Computed values

rev-vdW-DF2 run on NH3* on CO-precovered Ru(0001), 9.8 CO nm⁻², 1.02 nm² cell finished: net Bader charge of the adsorbate = 0.23 e, work function change upon adsorption, ΔΦ = -0.28 eV, wavenumber of the stiffest harmonic adsorbate mode = 3367 cm-1
rev-vdW-DF2 run on CHCHCHCHCHCH/Ir(100) finished: net Bader charge of the adsorbate = -0.49 e, work function change upon adsorption at one adsorbate per 1.19 nm² = -0.95 eV, wavenumber of the stiffest harmonic adsorbate mode = 3018 cm-1
rev-vdW-DF2 run on HCO/Rh(211) with 1.7 EtCp nm⁻² preadsorbed, 1.78 nm² cell finished: net Bader charge of the adsorbate = -0.33 e, work function change upon adsorption, ΔΦ = 0.00 eV, wavenumber of the stiffest harmonic adsorbate mode = 2804 cm-1